DFT results

According to r2SCAN, Pb2TiSnO6 [I4mm] has a hole mass (harmonic mean over directions) of 0.650 m_e.
At the PET-OMAD-S (machine-learned potential) level, Hf3SnO8 [P-43m] shows a volume of 11 Å³/atom.
At the r2SCAN level, Rh5Ga2As [Pbam] shows a density of states within about 0.4 eV of the Fermi level of 0.518 states/eV per atom.
According to WC, HfWTi2O8 [Imm2] (remark: doubtful: the average over energy may be far from the value at the Fermi level itself, and can even change the other way) has a density of states within about 0.4 eV of the Fermi level of 0.460 states/eV per atom and a spin polarisation near the Fermi level of 35.10 %.
At the PBE level, a 2D sheet of TiSSe (cell parameters taken from SnSSe) (remark: doubtful) shows an ionization potential of 5.8 eV.
At the GFN1-xTB (tight binding) level, WNbS2Se2 [P3m1] (-3% biaxial strain in the (0001) plane) shows a volume of 17 Å³/atom.
At the SevenNet-0 (machine-learned potential) level, KAuSeO6 [P312] shows a formation energy of -0.6 eV/atom.
According to PBEsol, a 2D sheet of In5GaTe2Se4 (isotropic in-plane strain of -1.5%) has an electron effective mass of 0.17 m_e.
According to PBE, Mg2AsI [P3m1] (-0.75% biaxial strain parallel to (10-10)) has an energy relative to the unstrained cell of 0.864 meV/atom and a mean in-plane stress, positive in tension of -0.669 GPa.
According to PBE, TaTiN2 [P-6m2] has a density of 10.25 g/cm³, a mean distance to the nearest neighbour of 2.190 Å, a lattice constant a of 2.932 Å, a lattice constant c of 5.589 Å and a mean distance from the Ti site to its 6 nearest neighbours of 2.185 Å.
According to LDA, AgBSi [P63/mmc] (at 10 gigapascals) has a calculated band gap of 0.0 eV.
According to SevenNet-0 (machine-learned potential), PtNi3GeSi3 [Pm] (-0.8% biaxial strain in the (001) plane) has a volume of 13 Å³/atom.